With r2SCAN, we obtain for Cd₂Rh₂Lu (No. 139) a mass density of 11.17 g/cm3, an E_hull (compound itself excluded from the hull) of 67 meV atom⁻¹, a cohesive energy of 3.97 eV/atom and a density of states at the Fermi level of 0.33 per eV per atom.